Simulation summary

Within r²SCAN+D3(BJ), C₁₆H₂₂N₂O₄S (P1, triclinic) (at 4 gigapascals) is found to have a hole effective mass m_h* harmonically averaged over directions of 0.773 m0.

Within SCAN, RaMnTeO6 (P312) is found to have a hole effective mass m_h* harmonically averaged over directions of 2.599 m0, an arithmetic mean of the Voigt and Reuss shear moduli of 40.01 GPa, an aggregate Young's modulus Y (VRH) of 105.7 GPa, a c11 of 209.2 GPa, a c12 of 99.24 GPa and a c13 of 53.96 GPa.

TiSi₂O₆ (C222, orthorhombic) (at 5 gigapascals) was studied in PBEsol (remark: doubtful), where its hole effective mass m_h* harmonically averaged over directions equals 1.985 m0.

CuAl3P2Te2 (P-4m2) was studied in PBEsol+U+SOC, where its hole effective mass m_h* harmonically averaged over directions equals 0.291 m0, its arithmetic mean of the Voigt and Reuss shear moduli equals 32.07 GPa, its aggregate Young's modulus Y (VRH) equals 83.39 GPa, its c11 equals 122.1 GPa and its c12 equals 33.82 GPa.

ZnGaAlS4 (I-4) (+1.2% biaxial strain in the (001) plane) was studied in r²SCAN+rVV10, where its hole effective mass m_h* harmonically averaged over directions equals 0.641 m0.

A 2D sheet of Mo₂WS₆ (biaxial strain ε_∥ = +4.5%) was studied in GFN1-xTB (tight binding), where its hole effective mass m_h* harmonically averaged over directions equals 0.966 m0, its strain energy per atom equals 41.77 meV/atom and its average in-plane stress (tensile positive) equals 4.496 N/m.

Within r2SCAN, Mg2Cd4Se5S (P1) (on the lattice of Mg2Hg4Se5S) is found to have a hole effective mass m_h* harmonically averaged over directions of 0.373 m0.

Within rev-vdW-DF2, SrPbPBr (R3m, rhombohedral) (+0.5% uniaxial strain parallel to [1-100]) is found to have a hole effective mass m_h* harmonically averaged over directions of 0.740 m0, a strain energy per atom of 0.097 meV/atom and a uniaxial stress (tension positive) of 0.233 GPa.

Ba2CaSe2F2 (P-4m2) was studied in GLLB-SC (remark: doubtful), where its hole effective mass m_h* harmonically averaged over directions equals 1.272 m0.

Within vdW-DF2, NbBiO₄ (P2/c, monoclinic) is found to have a hole effective mass m_h* harmonically averaged over directions of 0.882 m0.

Within rev-vdW-DF2, SbSe₂ (C2/m, monoclinic) (at the lattice parameters of AsSe₂) (remark: doubtful: it relaxed to a cell whose proportions differ from the given one's by over 8%) is found to have a hole effective mass m_h* harmonically averaged over directions of 0.189 m0.

Ga₂LaAg₃O₆ (C2/m, monoclinic) was studied in MGGAC (remark: doubtful), where its hole effective mass m_h* harmonically averaged over directions equals 1.462 m0.

Within rev-vdW-DF2, Mg₂SOCl₂ (C2, monoclinic) (remark: doubtful) is found to have a hole effective mass m_h* harmonically averaged over directions of 1.318 m0.

CBrAs (R3m, rhombohedral) (under biaxial strain of -0.5% in the (0001) plane) was studied in rVV10, where its hole effective mass m_h* harmonically averaged over directions equals 0.891 m0, its strain energy per atom equals 0.099 meV/atom and its average in-plane normal stress (+ tensile, − compressive) equals -0.114 GPa.

BiAlB2O6 (C2) was studied in GLLB-SC (remark: doubtful), where its hole effective mass m_h* harmonically averaged over directions equals 2.467 m0.

Within PBEsol+D3(BJ), K₂CaSe₂ (P-3m1, trigonal) (under biaxial strain of +0.8% in the (10-10) plane) (remark: doubtful) is found to have a hole effective mass m_h* harmonically averaged over directions of 2.301 m0.

weberite-type NbLa₃O₇ (Pnma, orthorhombic) (under biaxial strain of -1.2% in the (100) plane) was studied in optPBE-vdW, where its hole effective mass m_h* harmonically averaged over directions equals 2.387 m0.

Within LDA, Na2TlPS4 (I-42m) (remark: doubtful) is found to have a hole effective mass m_h* harmonically averaged over directions of 0.670 m0.

Within rev-vdW-DF2, SeO₃ (P-42₁c, tetragonal) (at 4 gigapascals) (remark: doubtful) is found to have a hole effective mass m_h* harmonically averaged over directions of 4.976 m0.

TiO₂(B) (-0.5% uniaxial strain parallel to [100]) was studied in r2SCAN, where its hole effective mass m_h* harmonically averaged over directions equals 3.766 m0, its strain energy per atom equals 0.232 meV/atom and its uniaxial stress (tension positive) equals -1.082 GPa. Experiment gives unstrained TiO2 (anatase, I41/amd) a hole mass of 0.8 m_e (298 K).

ZrSiC₂ (P6₃mc, hexagonal) was studied in PBEsol, where its hole effective mass m_h* harmonically averaged over directions equals 0.202 m0.

Within LDA, C16H11BrO (P1) is found to have a hole effective mass m_h* harmonically averaged over directions of 2.510 m0.

Ga3AlPAs3 (P3m1) (+2% biaxial strain in the (10-10) plane) was studied in SCAN+rVV10, where its hole effective mass m_h* harmonically averaged over directions equals 0.155 m0.

Hg₂BeSeTe₂ (Imm2, orthorhombic) was studied in mBJ (remark: doubtful), where its hole effective mass m_h* harmonically averaged over directions equals 0.212 m0.